ZnNS3 [C2/m]; TASK; calculated energy gap 0.00 eV
Ta2MoN3 [R32], +1% uniaxial strain along [0001]; HSE (remark: without LO-TO splitting); highest phonon wavenumber at q = 0 (without LO–TO splitting) 592 cm⁻¹
NbPtCu [P-6m2, hexagonal]; GGA-PBEsol; elastic modulus C13 107.9 GPa; elastic modulus C33 453.1 GPa; elastic modulus C44 56.55 GPa; Drude plasma energy ħω_p averaged over directions 6.199 eV; basal-plane Drude plasma energy ħω_p 5.651 eV; free-carrier plasma energy in the c direction 7.170 eV
Ti4O [Pm-3m, cubic]; PBEsol+DMFT; largest persistent d-electron local moment in the paramagnet 0.207 μB; maximum short-time (τ = 0) d-shell moment 1.692 μB; m*/m_band 1.244
AlB2-type ScZn2; GGA-PBEsol; Debye temperature from elastic wave velocities 405.6 K
MgMn3Se3Te [P3m1, trigonal]; MACE-MPA-0 (machine-learned potential) (remark: not the ground state); volume per atom 28.1 Å³ per atom
cubic monocalcium silicate perovskite [Pm-3m, cubic], [001] axis strained uniaxially by +1%; r²SCAN; static ε_r 20.6 [experimental value: unstrained CaSiO3 (wollastonite, P-1): static permittivity 6.6 (ceramic, at 1 MHz)]
TaWRu6 [P4/mmm, tetragonal]; HISS+SOC; density of states within about 0.2 eV of the Fermi energy 0.765 states/eV per atom
As4O2Se3S [P1, triclinic]; rMGGAC; electron effective mass m* 0.25 m₀
Mg5S2Se3 [Imm2, orthorhombic]; GGA-PBEsol; electron effective mass m* 0.21 m₀
SrCr2C2 [I4/mmm, tetragonal], biaxially strained by -1% in the (001) plane; r²SCAN (remark: without LO-TO splitting); highest phonon wavenumber at q = 0 (without LO–TO splitting) 578 cm⁻¹
Al4CN2O [I-42m]; HSE; calculated energy gap 3.04 eV
SrAs2Se2S2 [P1]; HSE (remark: doubtful: it includes the strain energy of another functional's geometry); enthalpy of mixing ΔH_mix from the P1 end members SrAs2S4 and SrAs2Se4 -5.906 meV per atom
PtPd3 [I4/mmm, tetragonal]; GGA-PBEsol; intrinsic resistivity at 300 K 11.3 uOhm cm
YBaCuFeO5 [P4mm], -1% uniaxial strain along [001]; HSE (remark: not the ground state; doubtful); calculated energy gap 1.12 eV
ScNiSi [P-62m, hexagonal], same cell size and shape as ScNiAl; r2SCAN+rVV10; calculated energy gap 0.00 eV
Rb2BiSbO4 [C2, monoclinic], [100] axis strained uniaxially by -3%; vdW-DF-cx (remark: doubtful: it relaxed to a cell whose proportions differ from the given one's by over 8%); strain energy E_s 2.472 meV per atom; uniaxial stress (tension positive) -1.326 GPa
TlSnCl3 (thallium trichlorostannate) [R-3, rhombohedral]; r2SCAN+rVV10; lowest zone-center optical phonon frequency (negative if imaginary) 34.94 cm⁻¹
Fe7Pd [Im-3m, cubic]; PBEsol+DMFT; largest persistent d-electron local moment in the paramagnet 2.320 μB; maximum short-time (τ = 0) d-shell moment 2.631 μB
RbLuTe2 [R-3m, rhombohedral], same cell size and shape as CsLuTe2; GGA-PBEsol; lowest zone-center optical phonon frequency (negative if imaginary) 51.63 cm⁻¹; mean clamped-ion dielectric constant 6.733; direction-averaged n(0) 2.595; birefringence Δn (n_e − n_o) -0.419
Hf2MoFe [Fm-3m, cubic]; GGA-PBEsol; volume per atom 16.3 Å³ per atom
Na2SiTeO6 [R3, rhombohedral]; r²SCAN; electron effective mass m* 0.54 m₀
ZnTi5 [P-6m2]; r²SCAN; calculated density 4.977 g/cm³; avg. NN distance r_NN 2.832 Å; cell parameter a 2.911 Å; c 13.85 Å; ⟨d⟩ from the Zn site to its 12 NNs 2.883 Å
Rb3SeO4H [P-43m, cubic], same cell size and shape as Cs3SeO4H; SG4 (remark: without LO-TO splitting); highest phonon wavenumber at q = 0 (without LO–TO splitting) 798 cm⁻¹